monoclinic FeCrSc2Si2C (space group Cm, No. 8) by DFT-r2SCAN -> Si 3p electron count per atom (filled states) 3.1, Si 3p-band center vs. EF (occupied states) -3.35 eV, C 2p electron count per atom (filled states) 3.3, C 2p-band center vs. EF (occupied states) -3.74 eV
orthorhombic La4NTeSe2 (space group Cmcm, No. 63) by r2SCAN+rVV10 -> Te 5s electron count per atom (filled states) 1.6, Te 5s-band center vs. EF (occupied states) -11.92 eV, Te 5p electron count per atom (filled states) 4.5, Te 5p-band center vs. EF (occupied states) -3.63 eV, Se 4p electron count per atom (filled states) 4.4, Se 4p-band center vs. EF (occupied states) -4.28 eV
rhombohedral EuBaPBr (space group R3m, No. 160) by r2SCAN+rVV10 -> Ba 5p electron count per atom (filled states) 5.9, Ba 5p-band center vs. EF (occupied states) -14.08 eV, Eu 5d electron count per atom (filled states) 1.3, Eu 4f electron count per atom (filled states) 6.8, Eu 4f-band center vs. EF (occupied states) -0.15 eV, P 3p electron count per atom (filled states) 4.4
monoclinic InNi2Y4Ge4 (space group C2/m, No. 12) by DFT-r2SCAN -> In 5p electron count per atom (filled states) 2.1, In 5p-band center vs. EF (occupied states) -2.88 eV, Ge 4s electron count per atom (filled states) 1.3, Ge 4s-band center vs. EF (occupied states) -8.96 eV, Ge 4p electron count per atom (filled states) 3.1, Ge 4p-band center vs. EF (occupied states) -2.93 eV
Ir2CrAl (space group P4/mmm) by DFT-r2SCAN -> Ir 5d electron count per atom (filled states) 8.1, Ir 5d-band center vs. EF (occupied states) -3.38 eV, Cr 3d electron count per atom (filled states) 4.9, Cr 3d-band center vs. EF (occupied states) -2.33 eV, Al 3p electron count per atom (filled states) 2.2, Al 3p-band center vs. EF (occupied states) -4.97 eV
Sc2Ni4ZnGa3 (space group P-4m2) by DFT-r2SCAN -> Ga 4s electron count per atom (filled states) 1.3, Ga 4s-band center vs. EF (occupied states) -7.05 eV, Ga 4p electron count per atom (filled states) 2.7, Ga 4p-band center vs. EF (occupied states) -3.22 eV
cubic PdMgLiSb (space group F-43m, No. 216) by DFT-r2SCAN -> Pd 4d electron count per atom (filled states) 9.6, Pd 4d-band center vs. EF (occupied states) -4.08 eV, Sb 5s electron count per atom (filled states) 1.6, Sb 5s-band center vs. EF (occupied states) -10.75 eV, Sb 5p electron count per atom (filled states) 4.4, Sb 5p-band center vs. EF (occupied states) -4.18 eV
rhombohedral Tc2Ca6N6H (space group R-3, No. 148) by DFT-r2SCAN -> Tc 4d electron count per atom (filled states) 5.3, Tc 4d-band center vs. EF (occupied states) -4.91 eV, N 2p electron count per atom (filled states) 4.5, N 2p-band center vs. EF (occupied states) -4.19 eV, H 1s electron count per atom (filled states) 1.6, H 1s-band center vs. EF (occupied states) -4.50 eV